Simulation summary

DD-PBE0 on HSE06 geometries gives a vacancy of Ge next to interstitial O in diamond-cubic Ge (Fd-3m) (at the measured lattice, charge -1, spin 1/2, about Cs symmetry, nucleus: Ge with 4 Ge at 2.46 to 2.55 Å, 5.55 Å from the atom with the most spin) (remark: probably depends on the cell's size; sensitive to the k-mesh; the isotropic part lacks core polarization) an isotropic ⁷³Ge hyperfine coupling a of -31.9 MHz and an axial ⁷³Ge hyperfine coupling b (A∥ = a + 2b) of -2.14 MHz.
DD-PBE0 on HSE06 geometries gives a vacancy on the Ge sublattice in rutile germanium oxide (P42/mnm, No. 136) (charge -1, spin 1/2, about Cs symmetry, nucleus: Ge with 6 O at 1.85 to 1.93 Å, 2.7 Å from the atom with the most spin) (remark: the state is in doubt; the isotropic part lacks core polarization) an isotropic ⁷³Ge hyperfine coupling a of 4.86 MHz and an axial ⁷³Ge hyperfine coupling b (A∥ = a + 2b) of 0.11 MHz.
DD-PBE0 on HSE06 geometries gives a vacancy on the Ge sublattice in zinc-blende SiGe (F-43m, No. 216) (an ordered alloy, charge -3, spin 1/2, about C2v symmetry, nucleus: Ge with 4 Si at 2.40 to 2.47 Å, 2.47 Å from the atom with the most spin, mean of 4 alike) (remark: a lower, rearranged state exists; the state is in doubt; the isotropic part lacks core polarization) an isotropic ⁷³Ge hyperfine coupling a of -3.20 MHz and an axial ⁷³Ge hyperfine coupling b (A∥ = a + 2b) of -0.36 MHz.